Simulation summary

## Sr-Cu-Sn compound SrCu4Sn2 (space group I4/mcm, No. 140)
DFT-r2SCAN results
unscreened plasma energy of the conduction electrons: 4.80 eV
smallest eigenvalue of the unscreened plasma frequency tensor: 4.71 eV
lowest plasmon energy ħω_pl: 13.10 eV
solar energy absorption of an opaque layer: 44 %
visible light transmittance of a 10 nm film: 25 %
energy width ΔE of the hyperbolic window: 0.00 eV

## ullmannite-type PdSbSe
DFT-r2SCAN results
unscreened plasma energy of the conduction electrons: 2.91 eV
lowest plasmon energy ħω_pl: 6.22 eV
solar energy absorption of an opaque layer: 47 %
visible light transmittance of a 10 nm film: 29 %
interband ε2 averaged over 800–2500 nm: 33

## platinum silver boride (Pt4AgB) (space group C2/c, No. 15)
DFT-r2SCAN results
unscreened plasma energy of the conduction electrons: 4.49 eV
smallest eigenvalue of the unscreened plasma frequency tensor: 4.02 eV
lowest plasmon energy ħω_pl: 22.89 eV
LSPR quality factor −ε′/ε″ (λ = 633 nm): 0.44
solar energy absorption of an opaque layer: 36 %
visible light transmittance of a 10 nm film: 27 %

## hafnium niobium silicide (Hf2NbSi2) (space group P4/mbm, No. 127)
DFT-r2SCAN results
unscreened plasma energy of the conduction electrons: 3.69 eV
smallest eigenvalue of the unscreened plasma frequency tensor: 3.41 eV
lowest plasmon energy ħω_pl: 18.82 eV
solar energy absorption of an opaque layer: 47 %
visible light transmittance of a 10 nm film: 27 %
energy width ΔE of the hyperbolic window: 0.00 eV

## Mg-Nb-Pd compound MgNbPd4 (space group C2/m, No. 12)
DFT-r2SCAN results
unscreened plasma energy of the conduction electrons: 4.86 eV
smallest eigenvalue of the unscreened plasma frequency tensor: 3.68 eV
lowest plasmon energy ħω_pl: 9.98 eV
solar energy absorption of an opaque layer: 38 %
visible light transmittance of a 10 nm film: 19 %
energy width ΔE of the hyperbolic window: 0.00 eV

## La-Y-Cu-Al compound LaY2Cu2Al7 (space group R-3m, No. 166)
DFT-r2SCAN results
unscreened plasma energy of the conduction electrons: 3.78 eV
smallest eigenvalue of the unscreened plasma frequency tensor: 3.40 eV
lowest plasmon energy ħω_pl: 14.26 eV
solar energy absorption of an opaque layer: 41 %
visible light transmittance of a 10 nm film: 16 %
energy width ΔE of the hyperbolic window: 0.00 eV

## TaPdGe (space group Pnma)
DFT-r2SCAN results
unscreened plasma energy of the conduction electrons: 3.03 eV
smallest eigenvalue of the unscreened plasma frequency tensor: 2.67 eV
lowest plasmon energy ħω_pl: 19.95 eV
solar energy absorption of an opaque layer: 48 %
visible light transmittance of a 10 nm film: 23 %
energy width ΔE of the hyperbolic window: 0.00 eV

## ScRhSn (space group P-62m)
DFT-r2SCAN results
unscreened plasma energy of the conduction electrons: 3.39 eV
smallest eigenvalue of the unscreened plasma frequency tensor: 2.85 eV
solar energy absorption of an opaque layer: 51 %
visible light transmittance of a 10 nm film: 20 %
interband ε2 averaged over 800–2500 nm: 13

## strontium ruthenium rhodium boride (SrRuRhB2) (space group I-4m2, No. 119)
DFT-r2SCAN results
unscreened plasma energy of the conduction electrons: 3.85 eV
smallest eigenvalue of the unscreened plasma frequency tensor: 2.09 eV
lowest plasmon energy ħω_pl: 13.84 eV
solar energy absorption of an opaque layer: 62 %
visible light transmittance of a 10 nm film: 38 %
energy width ΔE of the hyperbolic window: 0.18 eV

## Ni2NbTeSe (space group Pnma, No. 62)
r2SCAN+rVV10 results
unscreened plasma energy of the conduction electrons: 2.65 eV
smallest eigenvalue of the unscreened plasma frequency tensor: 0.63 eV
lowest plasmon energy ħω_pl: 18.96 eV
solar energy absorption of an opaque layer: 51 %
visible light transmittance of a 10 nm film: 29 %
energy width ΔE of the hyperbolic window: 0.02 eV

## Ba-Au-Al compound BaAu2Al2 (space group I4/mmm, No. 139)
DFT-r2SCAN results
unscreened plasma energy of the conduction electrons: 5.45 eV
smallest eigenvalue of the unscreened plasma frequency tensor: 4.79 eV
lowest plasmon energy ħω_pl: 9.36 eV
LSPR quality factor −ε′/ε″ (λ = 633 nm): 0.87
solar energy absorption of an opaque layer: 30 %
visible light transmittance of a 10 nm film: 37 %

## Zr-Cu-In compound ZrCu4In (space group F-43m, No. 216)
DFT-r2SCAN results
unscreened plasma energy of the conduction electrons: 3.80 eV
lowest plasmon energy ħω_pl: 13.80 eV
LSPR quality factor −ε′/ε″ (λ = 633 nm): 0.50
solar energy absorption of an opaque layer: 36 %
visible light transmittance of a 10 nm film: 19 %
interband ε2 averaged over 800–2500 nm: 36

## EuYbSn (space group P63/mmc)
DFT-r2SCAN results
unscreened plasma energy of the conduction electrons: 1.46 eV
smallest eigenvalue of the unscreened plasma frequency tensor: 1.40 eV
lowest plasmon energy ħω_pl: 10.99 eV
solar energy absorption of an opaque layer: 53 %
visible light transmittance of a 10 nm film: 26 %
energy width ΔE of the hyperbolic window: 0.00 eV

## V-Mn-Ni compound V2MnNi9 (space group P4/mmm, No. 123)
DFT-r2SCAN results
unscreened plasma energy of the conduction electrons: 2.17 eV
smallest eigenvalue of the unscreened plasma frequency tensor: 1.80 eV
lowest plasmon energy ħω_pl: 10.90 eV
LSPR quality factor −ε′/ε″ (λ = 633 nm): 0.08
solar energy absorption of an opaque layer: 32 %
visible light transmittance of a 10 nm film: 9 %

## Tb-Ir-In compound TbIrIn (space group P-62m, No. 189)
DFT-r2SCAN results
unscreened plasma energy of the conduction electrons: 3.25 eV
smallest eigenvalue of the unscreened plasma frequency tensor: 2.65 eV
lowest plasmon energy ħω_pl: 13.87 eV
LSPR quality factor −ε′/ε″ (λ = 633 nm): 0.05
solar energy absorption of an opaque layer: 42 %
visible light transmittance of a 10 nm film: 29 %

## V-Mn-Co compound VMn2Co5 (space group I4/mmm, No. 139)
DFT-r2SCAN results
unscreened plasma energy of the conduction electrons: 2.90 eV
lowest plasmon energy ħω_pl: 15.69 eV
LSPR quality factor −ε′/ε″ (λ = 633 nm): 0.03
solar energy absorption of an opaque layer: 39 %
visible light transmittance of a 10 nm film: 14 %
energy width ΔE of the hyperbolic window: 0.00 eV

## La-Pd-Cu-Al compound LaPdCuAl2 (space group P4/nmm, No. 129)
DFT-r2SCAN results
unscreened plasma energy of the conduction electrons: 4.34 eV
smallest eigenvalue of the unscreened plasma frequency tensor: 3.07 eV
lowest plasmon energy ħω_pl: 12.93 eV
LSPR quality factor −ε′/ε″ (λ = 633 nm): 0.33
solar energy absorption of an opaque layer: 36 %
visible light transmittance of a 10 nm film: 32 %

## Rh-Cu-Al compound Rh5CuAl4 (space group P4/mmm, No. 123)
DFT-r2SCAN results
unscreened plasma energy of the conduction electrons: 4.24 eV
smallest eigenvalue of the unscreened plasma frequency tensor: 3.62 eV
lowest plasmon energy ħω_pl: 19.70 eV
LSPR quality factor −ε′/ε″ (λ = 633 nm): 0.12
solar energy absorption of an opaque layer: 43 %
visible light transmittance of a 10 nm film: 28 %

## La-Mg-Pd compound La3Mg4Pd4 (space group Immm, No. 71)
DFT-r2SCAN results
unscreened plasma energy of the conduction electrons: 3.26 eV
smallest eigenvalue of the unscreened plasma frequency tensor: 2.85 eV
lowest plasmon energy ħω_pl: 10.40 eV
LSPR quality factor −ε′/ε″ (λ = 633 nm): 0.56
solar energy absorption of an opaque layer: 37 %
visible light transmittance of a 10 nm film: 35 %

## Sn2Se2S (space group Immm)
r2SCAN+rVV10 results
unscreened plasma energy of the conduction electrons: 3.58 eV
smallest eigenvalue of the unscreened plasma frequency tensor: 2.70 eV
lowest plasmon energy ħω_pl: 1.46 eV
width Δ(ħω) of the transparency band above the plasmon: 0.00 eV
solar energy absorption of an opaque layer: 55 %
visible light transmittance of a 10 nm film: 30 %

## calcium palladium phosphide (CaPd2P) (space group Cmcm, No. 63)
DFT-r2SCAN results
unscreened plasma energy of the conduction electrons: 3.92 eV
smallest eigenvalue of the unscreened plasma frequency tensor: 3.40 eV
lowest plasmon energy ħω_pl: 15.88 eV
LSPR quality factor −ε′/ε″ (λ = 633 nm): 0.12
solar energy absorption of an opaque layer: 49 %
visible light transmittance of a 10 nm film: 39 %

## Mg-Pd-Au compound MgPd3Au4 (space group C222, No. 21)
DFT-r2SCAN results
unscreened plasma energy of the conduction electrons: 5.60 eV
smallest eigenvalue of the unscreened plasma frequency tensor: 5.47 eV
LSPR quality factor −ε′/ε″ (λ = 633 nm): 0.45
solar energy absorption of an opaque layer: 34 %
visible light transmittance of a 10 nm film: 29 %
energy width ΔE of the hyperbolic window: 0.00 eV

## LuCoC2 (space group Amm2)
DFT-r2SCAN results
unscreened plasma energy of the conduction electrons: 2.64 eV
smallest eigenvalue of the unscreened plasma frequency tensor: 2.07 eV
lowest plasmon energy ħω_pl: 18.16 eV
solar energy absorption of an opaque layer: 56 %
visible light transmittance of a 10 nm film: 37 %
energy width ΔE of the hyperbolic window: 0.68 eV

## Li-Pt-Zn-Al compound Li2Pt2Zn3Al (space group P-4m2, No. 115)
DFT-r2SCAN results
unscreened plasma energy of the conduction electrons: 7.58 eV
smallest eigenvalue of the unscreened plasma frequency tensor: 7.52 eV
lowest plasmon energy ħω_pl: 14.64 eV
LSPR quality factor −ε′/ε″ (λ = 633 nm): 3.1
solar energy absorption of an opaque layer: 19 %
visible light transmittance of a 10 nm film: 50 %

## L12 TiPt3 (space group Pm-3m)
DFT-r2SCAN results
unscreened plasma energy of the conduction electrons: 2.60 eV
lowest plasmon energy ħω_pl: 21.89 eV
solar energy absorption of an opaque layer: 40 %
visible light transmittance of a 10 nm film: 9 %
interband ε2 averaged over 800–2500 nm: 31

## AuGeS (space group Amm2, No. 38)
DFT-r2SCAN results
unscreened plasma energy of the conduction electrons: 4.97 eV
smallest eigenvalue of the unscreened plasma frequency tensor: 3.32 eV
lowest plasmon energy ħω_pl: 1.93 eV
interband absorption edge: 0.55 eV
width Δ(ħω) of the transparency band above the plasmon: 0.00 eV
solar energy absorption of an opaque layer: 56 %

## ScRuRhSb (space group F-43m)
DFT-r2SCAN results
unscreened plasma energy of the conduction electrons: 3.29 eV
lowest plasmon energy ħω_pl: 17.22 eV
solar energy absorption of an opaque layer: 54 %
visible light transmittance of a 10 nm film: 22 %
interband ε2 averaged over 800–2500 nm: 9.9

## YTa6C3S6 (space group C2/m)
DFT-r2SCAN results
unscreened plasma energy of the conduction electrons: 3.86 eV
smallest eigenvalue of the unscreened plasma frequency tensor: 1.02 eV
lowest plasmon energy ħω_pl: 21.42 eV
solar energy absorption of an opaque layer: 54 %
visible light transmittance of a 10 nm film: 50 %
energy width ΔE of the hyperbolic window: 1.05 eV

## lanthanum niobium ruthenium germanide (LaNbRuGe2) (space group I-4m2, No. 119)
DFT-r2SCAN results
unscreened plasma energy of the conduction electrons: 2.93 eV
smallest eigenvalue of the unscreened plasma frequency tensor: 2.74 eV
lowest plasmon energy ħω_pl: 15.78 eV
solar energy absorption of an opaque layer: 48 %
visible light transmittance of a 10 nm film: 25 %
energy width ΔE of the hyperbolic window: 0.00 eV

## YScPt2Ga2 (space group P-3m1)
DFT-r2SCAN results
unscreened plasma energy of the conduction electrons: 5.04 eV
smallest eigenvalue of the unscreened plasma frequency tensor: 4.83 eV
lowest plasmon energy ħω_pl: 12.41 eV
LSPR quality factor −ε′/ε″ (λ = 633 nm): 0.07
solar energy absorption of an opaque layer: 44 %
visible light transmittance of a 10 nm film: 40 %

## Np2Co2In (space group P4/mbm)
DFT-r2SCAN results
unscreened plasma energy of the conduction electrons: 2.87 eV
smallest eigenvalue of the unscreened plasma frequency tensor: 2.77 eV
lowest plasmon energy ħω_pl: 13.76 eV
LSPR quality factor −ε′/ε″ (λ = 633 nm): 0.09
solar energy absorption of an opaque layer: 40 %
visible light transmittance of a 10 nm film: 22 %

## Hf-Al compound HfAl7 (space group Fm-3m, No. 225)
DFT-r2SCAN results
unscreened plasma energy of the conduction electrons: 6.55 eV
lowest plasmon energy ħω_pl: 16.17 eV
LSPR quality factor −ε′/ε″ (λ = 633 nm): 1.4
solar energy absorption of an opaque layer: 20 %
visible light transmittance of a 10 nm film: 18 %
interband ε2 averaged over 800–2500 nm: 83